DFT results

the Langmuir–Hinshelwood step EtCp_ad + O_ad → cyclo[C(CH<sub>2</sub>CH<sub>2</sub>)CHCHCHCH]_ad + OH_ad on Mo(110) was studied in rev-vdW-DF2 (remark: not checked against measurements), where its surface reaction energy ΔE, each adsorbate in its own cell equals 0.55 eV.
Within DFT-PBEsol, a 5-atom Sb cluster on Si(111), with one CH3 on each top Si atom (lowest form found, unreacted with the surface) (remark: the same calculation in r2SCAN+rVV10 missed its lab check) is found to have a cluster binding energy per atom vs. separated adatoms on the surface (positive = bound) of 2.44 eV, a ΔE for detaching one adatom to infinite separation on the surface of 1.79 eV, an average energy per atom needed to remove all atoms of the cluster from the surface to vacuum as free atoms of 2.49 eV and a fragmentation energy into adsorbed clusters of 3 and 2 atoms of 2.61 eV.
The etch step (*Ge)(*GeH)2GeF + HF(g) + HF(g) → (*Ge)(*GeH)GeF2 + *GeH2 + HF(g) (HF breaking the Ge-Ge chain bond, with a second HF as the proton's relay) on H-covered Ge(110) with one adatom bound to each topmost Ge (A<sub>cell</sub> = 1.36 nm²) was studied in HSE06-D3(BJ)//r2SCAN+rVV10 with a ωB97M-V cluster correction (remark: r2SCAN+rVV10 missed its lab check on barriers), where its ΔE‡ relative to the adsorbed reactants equals 2.61 eV, its transition-state energy minus the sum of the isolated reactant energies equals 1.79 eV and its transition-state energy relative to the adsorbed products equals 1.67 eV.
Iron incorporated on the indium sublattice (Fe<sub>In</sub>) in cubic indium oxide (charge 0, spin 5/2, on the In site with 6 O at a mean 2.19 Å, about C2 symmetry, nucleus: In with 6 O at 2.12 to 2.24 Å, 3.35 Å from the atom with the most spin, mean of 2 alike) was studied in hybrid DFT (HSE06) (remark: the isotropic part lacks core polarization), where its indium-115 isotropic HFC constant equals -1.52 MHz and its axial component of the ¹¹⁵In hyperfine tensor, (A∥ − a<sub>iso</sub>)/2 equals 0.45 MHz.